Formula; Space group; Case; Theory; Theoretical band gap [eV]
ZnMoN2; P63mc; (11-20) surface, 7.2 Å film; r2SCAN; 0.1
CuZn₂Al(100) surface; Pmmn, no. 59; film 4.3 angstroms in thickness; HSE06; 0.0
ThCuPO(100) surface; P4/nmm, no. 129; film 7.7 angstroms in thickness; HSE06; 0.5
Ba2SbSnP; P21/m; (010) surface, 6.9 Å film; HSE06; 1.3